First-principles data

monoclinic SnSrS$_2$ (space group No. 11) | PET-OMAD-S (machine-learned potential) (remark: without LO-TO splitting) | highest phonon wavenumber at q = 0 (without LO–TO splitting) 238 cm⁻¹